At the HSE level, a neutral Cu interstitial defect in Sn$_5$Si [P$\bar{3}$m1] (36-atom supercell) (remark: doubtful) shows a total spin magnetic moment of the cell of 1 Bohr magnetons.